Compound  Symmetry  Method  Onset of direct absorption at 1 per μm [eV]  Computed onset above band gap [eV]  Onset of direct absorption at 10 per μm [eV]  Direct absorption at 589 nm [per μm]  Efficiency of an ideal solar cell 0.5 μm thick by direct absorption [%]
Ba3MgPtO6  R-3c  r2SCAN shifted to the HSE06 gap  4.53  0.13  4.74  0.00  0.0
Rb3AcU2O9  P-3m1  r2SCAN shifted to the HSE06 gap + spin-orbit coupling  3.82  0.73  4.57  0.00  0.8
manganese(II) metaphosphate (MnP2O6)  C2/c  r2SCAN+U shifted to the HSE06 gap  6.39  0.64  8.31  0.00  0.0
CsCdTiCl6  C2  r2SCAN+U+rVV10 shifted to the HSE06 gap  2.87  0.01  4.86  0.00  1.0